At the PBEsol + Landauer transport level, solute oxygen at the asymmetric Σ75 (3 -4 0)/(2 -11 10) interface between two body-centred cubic tungsten grains misoriented by 52.2° (putative ground state, 2.66 solutes/nm²) (remark: the same calculation in r2SCAN missed its lab check on pure metals' clean boundaries; the solute changed the boundary's structure; a lower structure may exist) shows an excess specific resistance relative to the clean boundary of 0.1 fΩ m², an area-normalized resistance of 1.58 fΩ m², an average electron reflection coefficient, incident from the (3 -4 0) grain of 58.2 %, an average electron reflection coefficient, incident from the (2 -11 10) grain of 58.8 % and a Landauer–Büttiker conductance per unit area of 0.3704 ×10¹⁵ S/m².
According to ωB97X-D3(BJ), gaseous PtI4⁻ (doublet, anion of: platinum tetraiodide) has a Hirshfeld partial charge on platinum of 0.15 e, a lowest I Hirshfeld atomic charge of -0.35 e, a most positive I net atomic charge by Hirshfeld partitioning of -0.23 e, a Hirshfeld ρs(Pt) of 0.50, a lowest Hirshfeld spin population on a single I atom of 0.03 and a maximum Hirshfeld spin population ρs(I) of 0.22.